According to mBEEF, lead hafnium oxide [R-3] (remark: doubtful: it relaxed to a cell whose proportions differ from the given one's by over 8%) has a heat of formation of -2.8 eV per atom. At the vdW-DF-cx level, As4Rh4SSe3 [Cm] (remark: doubtful: it includes the strain energy of another functional's geometry) shows a heat of formation of -0.6 eV per atom. According to OFR2, RuPtGaGe [F-43m] has a heat of formation of -0.2 eV per atom. At the GGA-PBEsol level, BeCdPb2Bi4 [I-4] shows a heat of formation of 0.2 eV per atom. According to GGA-PBEsol, Cd6SSe2Te3 [P3m1] has a heat of formation of -0.5 eV per atom. At the RPA@r2SCAN level, CMgZr2 [R-3m] shows a heat of formation of -0.6 eV per atom. In experiments on Al2TiO5 (Cmcm), the formation enthalpy is -2607 kJ/mol (298 K). According to DFT-LDA, beta-Al2TiO5 [Cmcm] (remark: doubtful: it includes the strain energy of another functional's geometry) has a heat of formation of -3.4 eV per atom. At the MACE-MPA-0+D3(BJ) (machine-learned potential) level, Cu2InGaSe4 [I-42m] shows a heat of formation of -0.4 eV per atom. According to r²SCAN, PdPtZnZr [Imm2] has a heat of formation of -0.8 eV per atom. According to PET-OMat-S (machine-learned potential), AsTi2 [I4/mmm] has a heat of formation of -0.8 eV per atom. At the PET-OMat-S (machine-learned potential) level, AgCuMnSiTe4 [I-4] shows a heat of formation of -0.1 eV per atom. At the AM05 level, Au6GaSiSr4 [Fmm2] (remark: doubtful: it includes the strain energy of another functional's geometry) shows a heat of formation of -0.6 eV per atom. At the DFT-LDA level, Ca3AgMg2 [P4/mmm] shows a heat of formation of -0.2 eV per atom. According to HSE, SrMg6Al2 [P4/mmm] (remark: doubtful: it includes the strain energy of another functional's geometry) has a heat of formation of -0.1 eV per atom. According to SCAN, Be2CdHgTe4 [P3m1] (remark: doubtful: it includes the strain energy of another functional's geometry) has a heat of formation of -0.3 eV per atom. According to GGA-PBEsol, YPt2Si2 [I4/mmm] has a heat of formation of -1.1 eV per atom. According to rVV10, TiGaTa2C4 [P2/m] has a heat of formation of -0.1 eV per atom. According to SOGGA, Ta2Ti2CN [P3m1] has a heat of formation of -1.0 eV per atom. At the r2SCAN+D3(BJ) level, HfO6SnZn2 [P21/c] (remark: doubtful: it includes the strain energy of another functional's geometry) shows a heat of formation of -2.3 eV per atom. At the DFT-LDA level, Zn2HfO4 [Imma] (remark: doubtful: it includes the strain energy of another functional's geometry) shows a heat of formation of -2.5 eV per atom. At the r²SCAN level, SrSn3O4 [P-62c] shows a heat of formation of -1.8 eV per atom. According to RPA@PBEsol, Heusler AlMnRh2 (remark: doubtful: it includes the strain energy of another functional's geometry) has a heat of formation of -0.8 eV per atom. At the r2SCAN+D3(BJ)-ATM level, NO4Rb2Tl [Imm2] shows a heat of formation of -0.9 eV per atom. According to GGA-PBEsol, Al3Ga3InP4Sb3 [Cm] has a heat of formation of -0.2 eV per atom. According to r²SCAN, AuCdCuSnTe4 [I-4] has a heat of formation of -0.2 eV per atom. At the GGA-PBEsol level, AgHg2InS4 [I-42m] shows a heat of formation of -0.3 eV per atom. According to r2SCAN+D3(BJ)-ATM, GaO2PSe2 [P1] (remark: doubtful: it includes the strain energy of another functional's geometry) has a heat of formation of -1.2 eV per atom. At the PET-OMat-S (machine-learned potential) level, Al3Co6CrV2 [Immm] shows a heat of formation of -0.4 eV per atom. At the r²SCAN level, BaPdP [P63/mmc] shows a heat of formation of -1.1 eV per atom. At the HSE level, AsKNaRb [F-43m] shows a heat of formation of -0.3 eV per atom. According to r2SCAN+rVV10, H3I3Se3Ti2Zr [Cm] (remark: doubtful: it includes the strain energy of another functional's geometry) has a heat of formation of -1.0 eV per atom. At the r²SCAN level, Ge3Sn [R3m] shows a heat of formation of 0.1 eV per atom.